First-principles data

WFePt2(110) surface (P4/mmm, No. 123), 7.7 Å film by r2SCAN+rVV10 → density of states within about 0.2 eV of the Fermi energy 0.640 states/eV per atom, DOS spin polarization near EF -27.06 %, maximum atom-resolved spin moment 3.393 Bohr magnetons
Hf2VCN2 (P3m1), (11-20) surface, 4.7 Å film by hybrid DFT (HSE06) → density of states within about 0.2 eV of the Fermi energy 0.298 states/eV per atom